Computed values

Compound; System; Functional; Remark; Result
HCl-induced splitting of In(OH)F(H2O)-NHIn(OH)2(H2O) (InN model cluster) at its In–N bond under aqueous conditions; 3 further explicit waters, etchant at 1 mol/L, its parts already together, a path on which the metal first binds the new group; PBE0-D3(BJ)/SMD//B3LYP-D4; "this method missed its lab check; includes the metal's uptake of water; the metal may hold too few waters; forms with a further bridge, which can be much lower, were left out"; "Gibbs energy of the reactant complex relative to the separated reactants (25 °C) -70.3 kJ/mol; Gibbs energy of the first transition state relative to the separated reactants (In-Cl forms, 25 °C) -42.2 kJ/mol; Gibbs energy of the intermediate relative to the separated reactants (with the bond whole and a new group other than water on the metal, 25 °C) -88.5 kJ/mol; Gibbs energy of the second transition state relative to the separated reactants (In-N breaks, 25 °C) -22.6 kJ/mol; Gibbs energy of the product complex relative to the separated reactants (25 °C) -79.8 kJ/mol"
HF-induced splitting of Si(NH2)3-NHCH3 (SiCN model cluster) at its Si–N bond under aqueous conditions; 3 further explicit waters, etchant at 1 mol/L, associative path; r2SCAN-D4/SMD//B3LYP-D4; this method missed its lab check; "Gibbs energy of the reactant complex relative to the separated reactants (25 °C) -19.4 kJ/mol; Gibbs energy of the first transition state relative to the separated reactants (Si-F forms, 25 °C) -1.0 kJ/mol; Gibbs energy of the intermediate relative to the separated reactants (adduct, 25 °C) -59.2 kJ/mol; Gibbs energy of the second transition state relative to the separated reactants (Si-N breaks, 25 °C) -34.4 kJ/mol; Gibbs energy of the product complex relative to the separated reactants (25 °C) -107.0 kJ/mol"
breaking of the Si–O bond by aqueous HF in a Si(NHSiH3)2(OH)-OSiH3 cluster representing silicon oxynitride; 3 further explicit waters, etchant at 1 mol/L, associative path; ωB97M-V/C-PCM//B3LYP-D4; this method missed its lab check; "Gibbs energy of the reactant complex relative to the separated reactants (25 °C) 42.2 kJ/mol; Gibbs energy of the first transition state relative to the separated reactants (Si-F forms and 2 H transfers, 25 °C) 61.4 kJ/mol; Gibbs energy of the first intermediate relative to the separated reactants (adduct, 25 °C) 53.8 kJ/mol; Gibbs energy of the second intermediate relative to the separated reactants (adduct, 25 °C) 44.1 kJ/mol; Gibbs energy of the third transition state relative to the separated reactants (Si-O breaks, 25 °C) 44.0 kJ/mol; Gibbs energy of the product complex relative to the separated reactants (25 °C) 15.1 kJ/mol"
aqueous cleavage of the In-O bond of In(OH)2(H2O)-OGa(OH)2(H2O) (a cluster model of an oxide of In, Ga, Zn or Sn, such as IGZO or ITO) by HF2⁻; 3 further explicit waters, etchant at 1 mol/L, a path on which the metal first binds the new group; ωB97M-V/SMD//B3LYP-D4; "this method missed its lab check; includes the metal's uptake of water; the metal may hold too few waters; forms with a further bridge, which can be much lower, were left out"; "Gibbs energy of the reactant complex relative to the separated reactants (25 °C) -55.6 kJ/mol; Gibbs energy of the first transition state relative to the separated reactants (In-F forms and In-O breaks, 25 °C) -28.3 kJ/mol; Gibbs energy of the first intermediate relative to the separated reactants (with the bond whole and a new group other than water on the metal, 25 °C) -71.8 kJ/mol; Gibbs energy of the second transition state relative to the separated reactants (In-F forms, 25 °C) -38.9 kJ/mol; Gibbs energy of the second intermediate relative to the separated reactants (with the bond whole and a new group other than water on the metal, 25 °C) -80.5 kJ/mol; Gibbs energy of the third transition state relative to the separated reactants (In-O breaks, 25 °C) -36.5 kJ/mol"
neutral aqueous hydrolysis of Si(SiH3)2F-H (a molecular model of silicon) at the Si–H bond; 3 further explicit waters, in pure water, associative path; ωB97M-V/SMD//B3LYP-D4; this method missed its lab check; "Gibbs energy of the reactant complex relative to the separated reactants (25 °C) 16.0 kJ/mol; Gibbs energy of the intermediate relative to the separated reactants (adduct, 25 °C) 68.5 kJ/mol; Gibbs energy of the second transition state relative to the separated reactants (Si-H breaks and H transfer, 25 °C) 75.8 kJ/mol; Gibbs energy of the product complex relative to the separated reactants (25 °C) -63.1 kJ/mol"
acidic hydrolysis of the Si-Si bond of SiH2(SiH3)-SiH3 (Si cluster model) by H3O⁺(aq); 3 further explicit waters, etchant at 1 mol/L, direct path with no adduct; DLPNO-CCSD(T)/CBS//B3LYP-D4 plus ωB97M-V/SMD solvation; "this method missed its lab check; probably too high, as the hydronium must stay beside the bond"; "Gibbs energy of the reactant complex relative to the separated reactants (25 °C) 38.2 kJ/mol; Gibbs energy of the transition state relative to the separated reactants (Si-O forms, Si-Si breaks and 2 H transfers, 25 °C) 193.4 kJ/mol; Gibbs energy of the product complex relative to the separated reactants (25 °C) -10.7 kJ/mol"
Si–Si bond oxidation in Si(SiH3)F2-SiH3 (Si cluster model) by aqueous HO2⁻; 3 further explicit waters, etchant at 1 mol/L, multistep oxidation; r2SCAN-D4/SMD//B3LYP-D4; this method missed its lab check; "Gibbs energy of the reactant complex relative to the separated reactants (25 °C) 20.9 kJ/mol; Gibbs energy of the first intermediate relative to the separated reactants (adduct, 25 °C) 6.5 kJ/mol; Gibbs energy of the second transition state relative to the separated reactants (Si-O forms and Si-O breaks, 25 °C) 12.0 kJ/mol; Gibbs energy of the second intermediate relative to the separated reactants (with the bond whole, 25 °C) 7.4 kJ/mol; Gibbs energy of the third transition state relative to the separated reactants (Si-O forms and Si-O breaks, 25 °C) 17.4 kJ/mol; Gibbs energy of the third intermediate relative to the separated reactants (adduct, 25 °C) -48.7 kJ/mol"
HF-induced splitting of Si(GeH3)2(OH)-GeH3 (SiGe model cluster) at its Si–Ge bond under aqueous conditions; 3 further explicit waters, etchant at 1 mol/L, associative path; ωB97M-V/SMD//B3LYP-D4; this method missed its lab check; "Gibbs energy of the reactant complex relative to the separated reactants (25 °C) 21.4 kJ/mol; Gibbs energy of the first intermediate relative to the separated reactants (adduct, 25 °C) 58.3 kJ/mol; Gibbs energy of the second transition state relative to the separated reactants (Si-Ge breaks, 25 °C) 71.9 kJ/mol; Gibbs energy of the second intermediate relative to the separated reactants (with the bond broken and a new group on the center, 25 °C) 64.3 kJ/mol; Gibbs energy of the product complex relative to the separated reactants (25 °C) -73.4 kJ/mol"
aqueous reaction Si(NH2)2F-NHSiH3 + HF2⁻ (Si–N scission, SiN_x cluster model); 4 further explicit waters, etchant at 1 mol/L, associative path; LC-ωPBE-D3(BJ)/SMD//B3LYP-D4; this method missed its lab check; "Gibbs energy of the reactant complex relative to the separated reactants (25 °C) 17.6 kJ/mol; Gibbs energy of the first transition state relative to the separated reactants (Si-F forms and H transfer, 25 °C) 39.4 kJ/mol; Gibbs energy of the first intermediate relative to the separated reactants (adduct, 25 °C) 5.5 kJ/mol; Gibbs energy of the second transition state relative to the separated reactants (H transfer, 25 °C) 7.4 kJ/mol; Gibbs energy of the second intermediate relative to the separated reactants (adduct, 25 °C) -28.4 kJ/mol; Gibbs energy of the third transition state relative to the separated reactants (Si-F forms, 25 °C) 20.0 kJ/mol"
oxidative attack of H2O2 on the Si–Ge bond of the SiH2(OH)–Ge(SiH3)3 cluster model of SiGe in water; 3 further explicit waters, etchant at 1 mol/L, multistep oxidation; ωB97M-V/C-PCM//B3LYP-D4; this method missed its lab check; "Gibbs energy of the reactant complex relative to the separated reactants (25 °C) 25.3 kJ/mol; Gibbs energy of the first intermediate relative to the separated reactants (adduct, 25 °C) 81.5 kJ/mol; Gibbs energy of the second intermediate relative to the separated reactants (adduct, 25 °C) 37.3 kJ/mol; Gibbs energy of the third transition state relative to the separated reactants (Ge-O forms, Si-Ge breaks, O-O breaks and 2 H transfers, 25 °C) 91.7 kJ/mol; Gibbs energy of the product complex relative to the separated reactants (25 °C) -413.6 kJ/mol"
the aqueous cleavage of the Si-H bond of SiH2(SiH3)-H (a cluster model of silicon) by F⁻; 3 further explicit waters, etchant at 1 mol/L, associative path; PBE0-D3(BJ)/SMD//B3LYP-D4; this method missed its lab check; "Gibbs energy of the reactant complex relative to the separated reactants (25 °C) 32.1 kJ/mol; Gibbs energy of the first transition state relative to the separated reactants (Si-F forms, 25 °C) 65.0 kJ/mol; Gibbs energy of the intermediate relative to the separated reactants (adduct, 25 °C) 59.1 kJ/mol; Gibbs energy of the second transition state relative to the separated reactants (Si-H breaks and H transfer, 25 °C) 106.6 kJ/mol; Gibbs energy of the product complex relative to the separated reactants (25 °C) -1.9 kJ/mol"
aqueous reaction Si(OH)3-NHSiH3 + H2PO4⁻ (Si–N scission, SiN_x cluster model); 3 further explicit waters, etchant at 1 mol/L, associative path; ωB97M-V/C-PCM//B3LYP-D4; this method missed its lab check; "Gibbs energy of the reactant complex relative to the separated reactants (25 °C) -3.6 kJ/mol; Gibbs energy of the first transition state relative to the separated reactants (Si-O forms and H transfer, 25 °C) 59.7 kJ/mol; Gibbs energy of the intermediate relative to the separated reactants (adduct, 25 °C) 0.5 kJ/mol; Gibbs energy of the second transition state relative to the separated reactants (Si-N breaks, 25 °C) -0.2 kJ/mol; Gibbs energy of the product complex relative to the separated reactants (25 °C) -30.3 kJ/mol"
aqueous Si–N bond cleavage in Si(NH2)3-NHSi(OH)3 (Si3N4 cluster model) by H2O with the assistance of H3PO4; 3 further explicit waters, etchant at 1 mol/L, associative path; r2SCAN-D4/SMD//B3LYP-D4; this method missed its lab check; "Gibbs energy of the reactant complex relative to the separated reactants (25 °C) -31.2 kJ/mol; Gibbs energy of the first transition state relative to the separated reactants (Si-O forms, 25 °C) 0.3 kJ/mol; Gibbs energy of the first intermediate relative to the separated reactants (adduct, 25 °C) -44.4 kJ/mol; Gibbs energy of the second intermediate relative to the separated reactants (adduct, 25 °C) -83.3 kJ/mol; Gibbs energy of the third transition state relative to the separated reactants (2 H transfers, 25 °C) -50.2 kJ/mol; Gibbs energy of the third intermediate relative to the separated reactants (adduct, 25 °C) -65.9 kJ/mol"
the aqueous cleavage of the Si-Br bond of Si(SiH3)3-Br (a cluster model of silicon after a halogen's etch) by water; 3 further explicit waters, in pure water, associative path; DLPNO-CCSD(T)/CBS//B3LYP-D4 plus ωB97M-V/SMD solvation; this method missed its lab check; "Gibbs energy of the reactant complex relative to the separated reactants (25 °C) 26.1 kJ/mol; Gibbs energy of the intermediate relative to the separated reactants (adduct, 25 °C) 21.8 kJ/mol; Gibbs energy of the second transition state relative to the separated reactants (Si-Br breaks and H transfer, 25 °C) 31.4 kJ/mol; Gibbs energy of the product complex relative to the separated reactants (25 °C) 14.1 kJ/mol"
Si–O bond-breaking reaction in aqueous HF2⁻ etching of strained SiO2, modeled at SiF2-O in the ring cluster SiF2O(SiH2O)2; 3 further explicit waters, etchant at 1 mol/L, associative path; r2SCAN-D4/SMD//B3LYP-D4; this method missed its lab check; "Gibbs energy of the reactant complex relative to the separated reactants (25 °C) 15.6 kJ/mol; Gibbs energy of the first transition state relative to the separated reactants (Si-F forms, 25 °C) 16.9 kJ/mol; Gibbs energy of the first intermediate relative to the separated reactants (adduct, 25 °C) 2.0 kJ/mol; Gibbs energy of the second transition state relative to the separated reactants (Si-O forms and H transfer, 25 °C) 12.6 kJ/mol; Gibbs energy of the second intermediate relative to the separated reactants (adduct, 25 °C) -5.3 kJ/mol; Gibbs energy of the third transition state relative to the separated reactants (2 H transfers, 25 °C) 0.4 kJ/mol"
the aqueous cleavage of the In-O bond of In(OH)2(H2O)-OIn(OH)2(H2O) (a cluster model of In2O3) by H2O2 (keeping its O-O bond); 3 further explicit waters, etchant at 1 mol/L, a path on which the metal first binds the new group; ωB97M-V/C-PCM//B3LYP-D4; "this method missed its lab check; includes the metal's uptake of water; the metal may hold too few waters; forms with a further bridge, which can be much lower, were left out"; "Gibbs energy of the reactant complex relative to the separated reactants (25 °C) -43.7 kJ/mol; Gibbs energy of the first transition state relative to the separated reactants (In-O forms, 25 °C) -29.5 kJ/mol; Gibbs energy of the first intermediate relative to the separated reactants (with the bond whole and a new group other than water on the metal, 25 °C) -50.7 kJ/mol; Gibbs energy of the second transition state relative to the separated reactants (2 H transfers, 25 °C) -46.9 kJ/mol; Gibbs energy of the second intermediate relative to the separated reactants (with the bond whole and a new group other than water on the metal, 25 °C) -60.0 kJ/mol; Gibbs energy of the third transition state relative to the separated reactants (In-O breaks, 25 °C) -16.4 kJ/mol"
aqueous cleavage of the Ge-Ge bond of GeH2(GeH3)-GeH3 (a cluster model of germanium) by F⁻ with NH4⁺; 3 further explicit waters, etchant at 1 mol/L, its parts already together, direct path with no adduct; PBE0-D3(BJ)/SMD//B3LYP-D4; this method missed its lab check; "Gibbs energy of the reactant complex relative to the separated reactants (25 °C) 21.1 kJ/mol; Gibbs energy of the first intermediate relative to the separated reactants (with the bond broken and a new group on the center, 25 °C) 140.8 kJ/mol; Gibbs energy of the second intermediate relative to the separated reactants (with the bond broken and a new group on the center, 25 °C) 146.0 kJ/mol; Gibbs energy of the third transition state relative to the separated reactants (H transfer, 25 °C) 157.8 kJ/mol; Gibbs energy of the product complex relative to the separated reactants (25 °C) 82.3 kJ/mol"
HCl-induced splitting of Ga(OH)2(H2O)-PH2 (GaP model cluster) at its Ga–P bond under aqueous conditions; 3 further explicit waters, etchant at 1 mol/L, its parts already together, a path on which the metal first binds the new group; ωB97M-V/SMD//B3LYP-D4; "this method missed its lab check; includes the metal's uptake of water; the metal may hold too few waters"; "Gibbs energy of the reactant complex relative to the separated reactants (25 °C) -28.0 kJ/mol; Gibbs energy of the first intermediate relative to the separated reactants (with the bond whole and a new group other than water on the metal, 25 °C) -54.9 kJ/mol; Gibbs energy of the second transition state relative to the separated reactants (3 H transfers, 25 °C) 18.7 kJ/mol; Gibbs energy of the second intermediate relative to the separated reactants (with the bond whole and a new group other than water on the metal, 25 °C) -34.6 kJ/mol; Gibbs energy of the product complex relative to the separated reactants (25 °C) -40.5 kJ/mol"
Ge-F bond breaking in Ge(OH)3-F (etchant: H3PO4, solvent: water); 3 further explicit waters, etchant at 1 mol/L, associative path; ωB97M-V/SMD//B3LYP-D4; this method missed its lab check; "Gibbs energy of the reactant complex relative to the separated reactants (25 °C) 16.9 kJ/mol; Gibbs energy of the first transition state relative to the separated reactants (Ge-O forms and 2 H transfers, 25 °C) 31.2 kJ/mol; Gibbs energy of the intermediate relative to the separated reactants (adduct, 25 °C) 2.8 kJ/mol; Gibbs energy of the second transition state relative to the separated reactants (Ge-F breaks and H transfer, 25 °C) 40.7 kJ/mol; Gibbs energy of the product complex relative to the separated reactants (25 °C) 31.6 kJ/mol"
the aqueous oxidation of the Si-C bond of Si(OH)3-CH2SiH3 (a cluster model of SiC or SiCO) by peracetic acid; 3 further explicit waters, etchant at 1 mol/L, multistep oxidation; ωB97M-V/C-PCM//B3LYP-D4; this method missed its lab check; "Gibbs energy of the reactant complex relative to the separated reactants (25 °C) 22.3 kJ/mol; Gibbs energy of the first transition state relative to the separated reactants (Si-O forms and H transfer, 25 °C) 115.6 kJ/mol; Gibbs energy of the intermediate relative to the separated reactants (adduct, 25 °C) 57.5 kJ/mol; Gibbs energy of the product complex relative to the separated reactants (25 °C) -296.2 kJ/mol"
the aqueous cleavage of the Ge-Ge bond of GeH(GeH3)2-GeH3 (a cluster model of germanium) by HF; 3 further explicit waters, etchant at 1 mol/L, direct path with no adduct; ωB97M-V/SMD//B3LYP-D4; this method missed its lab check; "Gibbs energy of the reactant complex relative to the separated reactants (25 °C) 27.0 kJ/mol; Gibbs energy of the transition state relative to the separated reactants (Ge-F forms, Ge-Ge breaks and 4 H transfers, 25 °C) 164.5 kJ/mol; Gibbs energy of the product complex relative to the separated reactants (25 °C) 38.5 kJ/mol"
aqueous cleavage of the Sn-O bond of Sn(OH)3-OZn(OH)(H2O)2 (a cluster model of an oxide of In, Ga, Zn or Sn, such as IGZO or ITO) by water; 3 further explicit waters, in pure water, hydrolysis; ωB97M-V/C-PCM//B3LYP-D4; "this method missed its lab check; includes the metal's uptake of water; the metal may hold too few waters; forms with a further bridge, which can be much lower, were left out"; "Gibbs energy of the reactant complex relative to the separated reactants (25 °C) -112.6 kJ/mol; Gibbs energy of the transition state relative to the separated reactants (Sn-O breaks, 25 °C) -59.6 kJ/mol; Gibbs energy of the product complex relative to the separated reactants (25 °C) -62.4 kJ/mol"
Si-H bond oxidation by H2O2 in water (SiGe cluster model SiH(GeH3)F-H); 3 further explicit waters, etchant at 1 mol/L, multistep oxidation; DLPNO-CCSD(T)/CBS//B3LYP-D4 plus ωB97M-V/SMD solvation; this method missed its lab check; "Gibbs energy of the reactant complex relative to the separated reactants (25 °C) 29.8 kJ/mol; Gibbs energy of the intermediate relative to the separated reactants (adduct, 25 °C) 52.9 kJ/mol; Gibbs energy of the second transition state relative to the separated reactants (H-O forms, Si-H breaks and O-O breaks, 25 °C) 108.2 kJ/mol; Gibbs energy of the product complex relative to the separated reactants (25 °C) -431.5 kJ/mol"
aqueous reaction between the HF2⁻ anion and Si(CH2SiH3)(OH)2-CH2SiH3 (a cluster analogue of SiC or SiCO) that breaks the Si–C linkage; 3 further explicit waters, etchant at 1 mol/L, associative path; LC-ωPBE-D3(BJ)/SMD//B3LYP-D4; this method missed its lab check; "Gibbs energy of the reactant complex relative to the separated reactants (25 °C) 16.9 kJ/mol; Gibbs energy of the first transition state relative to the separated reactants (Si-F forms, 25 °C) 76.4 kJ/mol; Gibbs energy of the intermediate relative to the separated reactants (adduct, 25 °C) 56.2 kJ/mol; Gibbs energy of the second transition state relative to the separated reactants (Si-C breaks and 3 H transfers, 25 °C) 167.9 kJ/mol; Gibbs energy of the product complex relative to the separated reactants (25 °C) -76.2 kJ/mol"
cleavage of the Si–Br bond in the SiH2(SiH3)–Br cluster model of halogen-etched silicon by OH⁻ in aqueous solution; 3 further explicit waters, etchant at 1 mol/L, direct path with no adduct; DLPNO-CCSD(T)/CBS//B3LYP-D4 plus ωB97M-V/SMD solvation; this method missed its lab check; "Gibbs energy of the reactant complex relative to the separated reactants (25 °C) 33.7 kJ/mol; Gibbs energy of the product complex relative to the separated reactants (25 °C) -99.3 kJ/mol"
Si–O bond cleavage by aqueous F⁻ in the low-k organosilicate cluster model Si(CH3)3-OH; 3 further explicit waters, etchant at 1 mol/L, associative path; ωB97M-V/C-PCM//B3LYP-D4; this method missed its lab check; "Gibbs energy of the reactant complex relative to the separated reactants (25 °C) 27.4 kJ/mol; Gibbs energy of the first transition state relative to the separated reactants (Si-F forms, 25 °C) 86.7 kJ/mol; Gibbs energy of the intermediate relative to the separated reactants (adduct, 25 °C) 68.9 kJ/mol; Gibbs energy of the second transition state relative to the separated reactants (Si-O breaks, 25 °C) 94.9 kJ/mol; Gibbs energy of the product complex relative to the separated reactants (25 °C) 79.7 kJ/mol"
Ge-Cl bond breaking in Ge(OH)3-Cl (etchant: H3PO4, solvent: water); 3 further explicit waters, etchant at 1 mol/L, associative path; PBE0-D3(BJ)/SMD//B3LYP-D4; this method missed its lab check; "Gibbs energy of the reactant complex relative to the separated reactants (25 °C) 9.4 kJ/mol; Gibbs energy of the first transition state relative to the separated reactants (Ge-O forms, 25 °C) 24.9 kJ/mol; Gibbs energy of the first intermediate relative to the separated reactants (adduct, 25 °C) 5.2 kJ/mol; Gibbs energy of the second transition state relative to the separated reactants (H transfer, 25 °C) 21.0 kJ/mol; Gibbs energy of the second intermediate relative to the separated reactants (adduct, 25 °C) 15.9 kJ/mol; Gibbs energy of the third transition state relative to the separated reactants (Ge-Cl breaks and H transfer, 25 °C) 18.4 kJ/mol"
HF-induced splitting of GaCl2(H2O)-SbH2 (GaSb model cluster) at its Ga–Sb bond under aqueous conditions; 3 further explicit waters, etchant at 1 mol/L, a path on which the metal first binds the new group; PBE0-D3(BJ)/SMD//B3LYP-D4; "this method missed its lab check; includes the metal's uptake of water; the metal may hold too few waters"; "Gibbs energy of the reactant complex relative to the separated reactants (25 °C) -1.1 kJ/mol; Gibbs energy of the first transition state relative to the separated reactants (Ga-F forms and H transfer, 25 °C) 35.8 kJ/mol; Gibbs energy of the first intermediate relative to the separated reactants (with the bond whole and a new group other than water on the metal, 25 °C) -2.2 kJ/mol; Gibbs energy of the second transition state relative to the separated reactants (H transfer, 25 °C) 69.7 kJ/mol; Gibbs energy of the second intermediate relative to the separated reactants (with the bond whole and a new group other than water on the metal, 25 °C) 51.4 kJ/mol; Gibbs energy of the third transition state relative to the separated reactants (Ga-Sb breaks, 25 °C) 58.9 kJ/mol"
aqueous-phase reaction of H2O2 with the yttrium silicate model cluster Y(OH)2(H2O)–OSi(OH)3 that breaks the Y–O bond but preserves the O–O bond; 3 further explicit waters, etchant at 1 mol/L, a path on which the metal first binds the new group; ωB97M-V/SMD//B3LYP-D4; "this method missed its lab check; includes the metal's uptake of water; the metal may hold too few waters; forms with a further bridge, which can be much lower, were left out"; "Gibbs energy of the reactant complex relative to the separated reactants (25 °C) -50.9 kJ/mol; Gibbs energy of the first transition state relative to the separated reactants (Y-O forms, 25 °C) -29.8 kJ/mol; Gibbs energy of the first intermediate relative to the separated reactants (with the bond whole and a new group other than water on the metal, 25 °C) -44.9 kJ/mol; Gibbs energy of the second transition state relative to the separated reactants (2 H transfers, 25 °C) -28.5 kJ/mol; Gibbs energy of the second intermediate relative to the separated reactants (with the bond whole and a new group other than water on the metal, 25 °C) -61.4 kJ/mol; Gibbs energy of the third transition state relative to the separated reactants (2 H transfers, 25 °C) -34.3 kJ/mol"
aqueous Si(CH2SiH3)(OH)2-CH2SiH3 + HF reaction (Si-C cleavage, SiC or SiCO cluster model); 3 further explicit waters, etchant at 1 mol/L, dissociative path; LC-ωPBE-D3(BJ)/SMD//B3LYP-D4; this method missed its lab check; "Gibbs energy of the reactant complex relative to the separated reactants (25 °C) 21.5 kJ/mol; Gibbs energy of the first transition state relative to the separated reactants (Si-C breaks and H transfer, 25 °C) 147.6 kJ/mol; Gibbs energy of the first intermediate relative to the separated reactants (with the bond broken and nothing in its place, 25 °C) 118.5 kJ/mol; Gibbs energy of the second transition state relative to the separated reactants (2 H transfers, 25 °C) 134.6 kJ/mol; Gibbs energy of the second intermediate relative to the separated reactants (with the bond broken and nothing in its place, 25 °C) 134.3 kJ/mol; Gibbs energy of the product complex relative to the separated reactants (25 °C) -77.4 kJ/mol"
oxidative attack of H2O2 on the Ge–Si bond of the Ge(SiH3)3–SiH3 cluster model of SiGe in water; 3 further explicit waters, etchant at 1 mol/L, one-step oxidation; ωB97M-V/SMD//B3LYP-D4; this method missed its lab check; "Gibbs energy of the reactant complex relative to the separated reactants (25 °C) 27.5 kJ/mol; Gibbs energy of the transition state relative to the separated reactants (Ge-O forms, Si-O forms, Ge-Si breaks, O-O breaks and 3 H transfers, 25 °C) 122.3 kJ/mol; Gibbs energy of the product complex relative to the separated reactants (25 °C) -378.8 kJ/mol"
aq. HO2⁻ oxidation of Ge(OH)3-SnH3 (Ge-Sn bond, cluster model for GeSn); 3 further explicit waters, etchant at 1 mol/L, multistep oxidation; LC-ωPBE-D3(BJ)/SMD//B3LYP-D4; this method missed its lab check; "Gibbs energy of the reactant complex relative to the separated reactants (25 °C) 9.2 kJ/mol; Gibbs energy of the first transition state relative to the separated reactants (Ge-O forms, 25 °C) 21.6 kJ/mol; Gibbs energy of the intermediate relative to the separated reactants (adduct, 25 °C) 14.7 kJ/mol; Gibbs energy of the second transition state relative to the separated reactants (Sn-O forms, Ge-Sn breaks, O-O breaks and 2 H transfers, 25 °C) 86.1 kJ/mol; Gibbs energy of the product complex relative to the separated reactants (25 °C) -349.9 kJ/mol"